Computed values

compound  symmetry  theory  result
orthorhombic CaNiRu  #74  r2SCAN  Fermi-level DOS projected onto Ca 3d orbitals (per eV per Ca atom) 0.16; Fermi-level DOS projected onto Ni 3d orbitals (per eV per Ni atom) 0.82; Fermi-level DOS projected onto Ru 4d orbitals (per eV per Ru atom) 1.17
Rh3Ir7  C2/m  r2SCAN  Fermi-level DOS projected onto Rh 4d orbitals (per eV per Rh atom) 0.91; Fermi-level DOS projected onto Ir 5d orbitals (per eV per Ir atom) 0.92
Ni5SbTe2  I4/mmm  r2SCAN+rVV10  Fermi-level DOS projected onto Ni 3d orbitals (per eV per Ni atom) 0.69; Fermi-level DOS projected onto Sb 5s orbitals (per eV per Sb atom) 0.028; Fermi-level DOS projected onto Sb 5p orbitals (per eV per Sb atom) 0.38; Fermi-level DOS projected onto Te 5s orbitals (per eV per Te atom) 0.008; Fermi-level DOS projected onto Te 5p orbitals (per eV per Te atom) 0.47
orthorhombic Ba$_2$Ag$_5$In$_4$  #69  r2SCAN  Fermi-level DOS projected onto Ba 5d orbitals (per eV per Ba atom) 0.60; Fermi-level DOS projected onto Ag 4d orbitals (per eV per Ag atom) 0.041; Fermi-level DOS projected onto In 5s orbitals (per eV per In atom) 0.059; Fermi-level DOS projected onto In 5p orbitals (per eV per In atom) 0.53